cesium chloride (Cs2Cl) [No. 123] was studied in vdW-DF3-opt2, where its net magnetic moment μ equals 0.00 μ_B/atom.

Within DFT-r2SCAN, Ag2PS3 [No. 14] is found to have a net magnetic moment μ of 0.00 μ_B/atom.